When Ga2AsP (1 µm, 1e15 cm⁻³ doping) is calculated with band-to-band tunnelling in the simulated diode, from HSE06-matched PBE bands (remark: an upper limit), the log₁₀ tunnelling current density at breakdown is -20 A/cm².
We ran band-to-band tunnelling in the simulated diode, from HSE06-matched PBE bands on AlAs (0.6 µm, 2e15 cm⁻³ doping) (remark: an upper limit) and found that its log₁₀ tunnelling current density at breakdown is -20 A/cm².
We ran Quantum ESPRESSO (PBE) on a 20-micrometre-thick layer of 4H BP containing 3 × 10¹⁵ dopant atoms per cubic centimetre (remark: an upper limit) and found that its log₁₀ tunnelling current density at breakdown is -20 A/cm².
When BN (4H polytype, thickness 6 µm, dopant density 1E+16 cm-3) is calculated with VASP (mBJ) (remark: an upper limit), the log₁₀ tunnelling current density at breakdown is -20 A/cm².